* an O vacancy with added 2 H near the interface of amorphous Al2O3 on amorphous InGa3Zn2O8, 0.3 Å into the amorphous InGa3Zn2O8 from interface 1: r2SCAN meta-GGA (remark: one site in one model; includes a wider rearrangement of the stack; a lower structure may be missing; the passivant doesn't stay bonded at the defect; a nearby site is lower; a lower state of another sort isn't counted; an unsure charge correction; its depth differs with its charge; not checked against measurements) Eb (positive = bound) vs. 2 isolated interstitial H atoms 5.5 Å into a-InGa3Zn2O8, EF at the VBM of a-InGa3Zn2O8 -1.91 eV, H binding energy, positive when bound, referenced to 2 separate H_i 5.5 Å into a-InGa3Zn2O8, EF at mid-gap of a-InGa3Zn2O8 -1.91 eV